HSE06 ΔSCF on r2SCAN geometries gives P on the O site (P<sub>O</sub>) in α-quartz SiO<sub>2</sub> (P3<sub>2</sub>21) (charge -1, atom: P with 2 Si at 2.09 to 2.10 Å, part of the defect) (remark: such values missed their lab check, which had only other elements) a core-level P 2p binding-energy shift (relative to P on Si's site at charge +1) of -10.83 eV.
r2SCAN ΔSCF gives O on P's site next to interstitial H in zinc-blende InP (F-43m) (charge +2, atom: P with 4 In at 2.51 to 2.61 Å, 2.9 Å from the defect) (remark: such values missed their lab check, which had only other elements; one k-point can split like atoms by about 0.3 eV) a core-level P 2p binding-energy shift (relative to the perfect crystal) of 0.62 eV, an initial-state part of the P 2p shift (relative to the perfect crystal) of 0.64 eV and a final-state (screening) part of the P 2p shift (relative to the perfect crystal) of -0.02 eV.